DFT results

Compound, Space group, Functional, Remark, top zone-centre optical mode [cm-1]
AcO6ScSe, P312, DFT (r2SCAN), without LO-TO splitting, 692